With r²SCAN+rVV10, we obtain for an m-ZrO2 (001) slab in vacuum (P21/c, 4 cation layers) (with 2 × (O replaced by 2 F) on each face per 27 Å² cell) (remark: not checked against measurements) a mean bond length of F bound to 1 cation (at the surface) of 1.89 Å, a mean Bader charge of F bound to 1 cation (at the surface) of -0.66 e, a mean bond length of F bound to 2 cations (at the surface) of 2.11 Å, a mean Bader charge of F bound to 2 cations (at the surface) of -0.75 e, a mean bond length of O bound to 3 cations (at the surface) of 2.11 Å and a mean Bader charge of O bound to 3 cations (at the surface) of -1.31 e. Calculations on a slab model of the orthorhombic Pca21 Hf0.5Zr0.5O2 (111) surface (free-standing, 2 cation layers) (polar axis c, Hf and Zr in alternate planes, with 1 × (F⁻ added on the positive face and O replaced by F on the negative face) per 45 Å² cell) with r²SCAN+rVV10 (remark: not checked against measurements) yield a mean bond length of F bound to 1 cation (at the polarization's positive face) of 1.93 Å, a mean Bader charge of F bound to 1 cation (at the polarization's positive face) of -0.71 e, a mean bond length of O bound to 2 cations (at the polarization's positive face) of 1.98 Å, a mean Bader charge of O bound to 2 cations (at the polarization's positive face) of -1.23 e, a mean bond length of O bound to 3 cations (at the polarization's positive face) of 2.16 Å and a mean Bader charge of O bound to 3 cations (at the polarization's positive face) of -1.32 e. With r²SCAN+rVV10, we obtain for a slab model of the orthorhombic Pca21 HfO2 (101) surface (free-standing, 8 cation layers) (polar axis c, with 3 HF taken up on each face per 36 Å² cell) (remark: not checked against measurements; it may have no barrier to the lower form; only metastable) a mean bond length of F bound to 1 cation (at the polarization's positive face) of 1.97 Å, a mean Bader charge of F bound to 1 cation (at the polarization's positive face) of -0.74 e, a mean bond length of F bound to 2 cations (at the polarization's positive face) of 2.13 Å, a mean Bader charge of F bound to 2 cations (at the polarization's positive face) of -0.77 e, a mean bond length of O bound to 3 cations (at the polarization's positive face) of 2.06 Å and a mean Bader charge of O bound to 3 cations (at the polarization's positive face) of -1.28 e.